K6Mg3H4F8 (space group I-4m2) / DFT-r2SCAN / electronic permittivity by r2SCAN 2.21
famatinite AlGa3As4 / DFT-r2SCAN / electronic permittivity by r2SCAN 10.43
ZnK2SiTe4 (space group I-42m) / DFT-r2SCAN / electronic permittivity by r2SCAN 6.16
BeNa2Se2 (space group Ibam) / DFT-r2SCAN / electronic permittivity by r2SCAN 4.23
PtCo2Cs2Te6 (space group P2_1/c) / DFT-r2SCAN / electronic permittivity by r2SCAN 12.96
Cu3GaAl2O6 (space group P-3m1) / DFT-r2SCAN / electronic permittivity by r2SCAN 5.32
BiNa2AsS4 (space group P1) / DFT-r2SCAN / electronic permittivity by r2SCAN 7.37
Cd2TeI2 (space group R-3m) / DFT-r2SCAN / electronic permittivity by r2SCAN 7.61
SiTe (space group Cmc21) / DFT-r2SCAN / electronic permittivity by r2SCAN 10.43
Cd8Te7Se (space group F-43m) / DFT-r2SCAN / electronic permittivity by r2SCAN 7.43
SnZrO4 (space group P2/c) / DFT-r2SCAN / electronic permittivity by r2SCAN 4.42
CsAsO3 (space group P-42_1c) / DFT-r2SCAN / electronic permittivity by r2SCAN 2.66
BiMg2BaSb (space group P3m1) / DFT-r2SCAN / electronic permittivity by r2SCAN 9.57
Hg2GeSe4 (space group I-4) / DFT-r2SCAN / electronic permittivity by r2SCAN 9.43
Y2Ba2O5 (space group C2/m) / DFT-r2SCAN / electronic permittivity by r2SCAN 3.91
Sn3TiO8 (space group Cmmm) / DFT-r2SCAN / electronic permittivity by r2SCAN 4.66